Calculated properties

Task: estimate the r²SCAN+rVV10 result for the (31-1) monoclinic RbAu2Sb2 surface in C2/m.
Answer: surface energy 0.48 J/m²